When orthorhombic BaO2 (Cmcm) is calculated with LDA, the direction-averaged optical dielectric constant is 3.194 and the n_avg (long-wavelength limit, mean over directions) is 1.787. In experiments on BaO2 (I4/mmm), the refractive index is 1.775 (at 589 nm, middle principal value).
We ran PBEsol on monoclinic Ba2O8I3Br (C2) (remark: doubtful) and found that its direction-averaged optical dielectric constant is 4.481 and its n_avg (long-wavelength limit, mean over directions) is 2.117.
We ran r2SCAN+D3(BJ)-ATM on monoclinic Mg4BrClI6 (Cm) and found that its direction-averaged optical dielectric constant is 3.653 and its n_avg (long-wavelength limit, mean over directions) is 1.911.
We ran PBEsol on La2SeSO6Cl2 (Pm) and found that its direction-averaged optical dielectric constant is 3.045 and its n_avg (long-wavelength limit, mean over directions) is 1.745.
When orthorhombic Cd2Zn2S3Se (Cmm2) is calculated with PBEsol (remark: doubtful), the direction-averaged optical dielectric constant is 6.637 and the n_avg (long-wavelength limit, mean over directions) is 2.576.
We ran r²SCAN on monoclinic Na2PbGeSe4 (Cm) and found that its direction-averaged optical dielectric constant is 7.525 and its n_avg (long-wavelength limit, mean over directions) is 2.743.
When Mg2Si2PSbAs2 (C2) (+1.5% biaxial strain in the (001) plane) is calculated with PBEsol (remark: doubtful), the direction-averaged optical dielectric constant is 11.06 and the n_avg (long-wavelength limit, mean over directions) is 3.326.
We ran r²SCAN on tetragonal MgCdZn2S4 (P-42m) and found that its direction-averaged optical dielectric constant is 4.986, its n_avg (long-wavelength limit, mean over directions) is 2.233 and its signed birefringence (nε − nω) is -0.001.
When triclinic GaPOS3 (P1) is calculated with r²SCAN, the direction-averaged optical dielectric constant is 4.416 and the n_avg (long-wavelength limit, mean over directions) is 2.101.
When Li8SF6 (R-3) is calculated with AK13, the direction-averaged optical dielectric constant is 2.071, the n_avg (long-wavelength limit, mean over directions) is 1.439 and the signed birefringence (nε − nω) is 0.001.
We ran PBEsol on monoclinic CsAsS2 (Cm) and found that its direction-averaged optical dielectric constant is 10.19 and its n_avg (long-wavelength limit, mean over directions) is 3.192.
When rhombohedral K2SnTeO6 (R3) is calculated with r2SCAN+D3(BJ), the direction-averaged optical dielectric constant is 3.010, the n_avg (long-wavelength limit, mean over directions) is 1.735 and the signed birefringence (nε − nω) is -0.162.
When tetragonal CaTa2O6 (P4/mmm) is calculated with PBEsol, the direction-averaged optical dielectric constant is 5.164, the n_avg (long-wavelength limit, mean over directions) is 2.272 and the signed birefringence (nε − nω) is -0.002.
We ran r2SCAN+D3(BJ) on tetragonal CdZn3Te4 (P-4m2) (-0.8% biaxial strain in the (001) plane) and found that its direction-averaged optical dielectric constant is 7.795 and its n_avg (long-wavelength limit, mean over directions) is 2.792.
We ran PBEsol on trigonal CaZn7S5Se3 (P3m1) and found that its direction-averaged optical dielectric constant is 6.272 and its n_avg (long-wavelength limit, mean over directions) is 2.504.
When CsRb4AgO2Te (P4/mmm) is calculated with GAM (remark: doubtful), the direction-averaged optical dielectric constant is 3.597 and the n_avg (long-wavelength limit, mean over directions) is 1.897.
When rhombohedral GaAl4Sb5 (R3m) is calculated with PBEsol (remark: doubtful), the direction-averaged optical dielectric constant is 13.10, the direction-averaged lattice contribution to the thermal conductivity at room temperature is 29.02 W/(m K), the phonon thermal conductivity κph in the plane normal to c at room temperature is 31.55 W/(m K), the κph ∥ c at room temperature is 23.95 W/(m K), the directionally averaged lattice thermal conductivity at room temperature without isotope scattering is 29.50 W/(m K) and the n_avg (long-wavelength limit, mean over directions) is 3.619.
When ZnTe (+4.5% shear strain between [110] and [001]) is calculated with PBEsol (remark: doubtful), the direction-averaged optical dielectric constant is 9.163 and the n_avg (long-wavelength limit, mean over directions) is 3.027. In the lab, unstrained ZnTe (cubic, F-43m) shows an electronic permittivity of 7.3 (300 K). In the lab, unstrained ZnTe (zincblende, F-43m) shows a refractive index of 2.8 (at 1030 nm).
When tetragonal KNaS (P4/nmm) is calculated with PBEsol, the direction-averaged optical dielectric constant is 3.593, the n_avg (long-wavelength limit, mean over directions) is 1.895 and the signed birefringence (nε − nω) is 0.004.
When tetragonal Mg5S4Te (I-4) is calculated with r²SCAN, the direction-averaged optical dielectric constant is 4.091, the n_avg (long-wavelength limit, mean over directions) is 2.023 and the signed birefringence (nε − nω) is -0.004.
We ran PBEsol on orthorhombic Rb2MgICl3 (Immm) and found that its direction-averaged optical dielectric constant is 2.785 and its n_avg (long-wavelength limit, mean over directions) is 1.669.
We ran r2SCAN+D3(BJ)-ATM on monoclinic Si2SO3 (C2) and found that its direction-averaged optical dielectric constant is 2.773 and its n_avg (long-wavelength limit, mean over directions) is 1.665.
We ran r2SCAN+D3(BJ)-ATM on Fr2AgBiBr3Cl3 (Fmm2) and found that its direction-averaged optical dielectric constant is 4.234 and its n_avg (long-wavelength limit, mean over directions) is 2.058.
When monoclinic RbKPb2S3 (Cm) is calculated with PBEsol, the direction-averaged optical dielectric constant is 6.363 and the n_avg (long-wavelength limit, mean over directions) is 2.523.